Simulation summary

Compound	Space group	Case	Functional	Result
NbRu2Ta2W	Cmmm	-3% uniaxial strain along [001]	r2SCAN+SOC	density of states within about 0.2 eV of the Fermi level 0.617 states/eV per atom
B4YZr	Immm	-	PBEsol	density of states within about 0.2 eV of the Fermi level 0.214 states/eV per atom; shear modulus (Hill average) 203.7 GPa; Young's modulus (Hill average) 461.6 GPa; Drude plasma energy (mean over directions) 5.003 eV; resistivity times mean free path, ρλ (mean over directions) 13.82 10⁻¹⁶ Ω m²; Poisson's ratio (Hill average) 0.133
HfSn2Te6	C2/m	on the lattice of Sn2TiTe6	r2SCAN+rVV10	density of states within about 0.2 eV of the Fermi level 0.449 states/eV per atom
Hf2PSiTe2	P-4m2	-	LDA	density of states within about 0.2 eV of the Fermi level 0.236 states/eV per atom
GeSi4C	Imm2	on the lattice of SnSi4C	vdW-DF3-opt1	density of states within about 0.2 eV of the Fermi level 0.104 states/eV per atom
BCo	Pnma	+0.8% biaxial strain in the (001) plane	r2SCAN+rVV10	density of states within about 0.2 eV of the Fermi level 0.205 states/eV per atom; energy relative to the unstrained cell 1.601 meV/atom; mean in-plane stress, positive in tension 4.172 GPa
GaInPSb	R3m	-	r²SCAN	density of states within about 0.2 eV of the Fermi level 0.100 states/eV per atom
IrPrPt	Imma	-1% uniaxial strain along [100]	MVS	density of states within about 0.2 eV of the Fermi level 0.907 states/eV per atom; spin polarisation near the Fermi level 38.83 %; largest spin moment on one atom 2.017 μB